Simulation summary

formula & space group & case & functional & formation energy [eV/atom] & experiment \\
\hline
Bi2 Pb2 Te5 & P3̄m1, #164 & - & r2SCAN+rVV10 & -0.3 & formation enthalpy -225 kJ/mol \\
B3 Hf2 Tl1 & P3̄m1, #164 & - & r2SCAN & -0.7 & - \\
Eu1 In12 S7 Se7 Zn1 & P1, #1 & - & r2SCAN+rVV10 & -0.7 & - \\
La3O4Cl & I-4m2 & no spin & r2SCAN & -3.6 & - \\